Simulation summary

| compound | space group | case | method | volume [A^3/atom] |
|---|---|---|---|---|
| In2GaAl2As5 | I-4m2 | - | DFT-PBEsol | 25 |
| Ca2ZrSnN4 | P2/m | 6 GPa | vdW-DF-cx | 13 |
| Pd4Au | C2/m | - | vdW-DF3-opt1 | 15 |
| Cd2Hg2ZnSe5 | R3m | - | HSEsol | 27 |